WC run on InTeS (Cmcm), phosphorus dopant on a tellurium site, site fraction 1/12 (remark: doubtful: it includes the strain energy of another functional's geometry) finished: substitution energy = 0.39 eV